We ran DFT (r2SCAN) on SrSnO3 (space group Imma, no. 74) (+4.5% shear strain between [001] and [100]) (remark: without LO-TO splitting) and found that its highest optical phonon frequency at Γ is 766 cm⁻¹. When CaNiRuSi2 (space group I-4m2, no. 119) (on the lattice of CaPdRuSi2) is calculated with MACE-MPA-0 (machine-learned potential) (remark: without LO-TO splitting), the highest optical phonon frequency at Γ is 307 cm⁻¹. When C54 TiSi2 (space group Fddd) (+1.2% uniaxial strain along [100]) is calculated with HSEsol (remark: without LO-TO splitting), the highest optical phonon frequency at Γ is 457 cm⁻¹. We ran hybrid DFT (HSE06) on AgInSb2 (space group Pmm2, no. 25) (remark: doubtful: it relaxed to a cell whose proportions differ from the given one's by over 8%; without LO-TO splitting) and found that its highest optical phonon frequency at Γ is 95 cm⁻¹. We ran DFT-PBEsol on SrPb2S3 (space group P-3m1, no. 164) (remark: without LO-TO splitting) and found that its highest optical phonon frequency at Γ is 244 cm⁻¹. We ran DFT-PBEsol on Ba2Au3Pb (space group Pmm2) (on the lattice of Ba2Au3Ge) (remark: without LO-TO splitting) and found that its highest optical phonon frequency at Γ is 162 cm⁻¹. We ran r²SCAN+D3(BJ) on Na2TeI6 (space group P-31m, no. 162) (on the lattice of Ag2TeI6) (remark: without LO-TO splitting) and found that its highest optical phonon frequency at Γ is 193 cm⁻¹. We ran DFT (r2SCAN) on Cd5SnS4Se2 (space group P-3m1) (remark: without LO-TO splitting) and found that its highest optical phonon frequency at Γ is 258 cm⁻¹.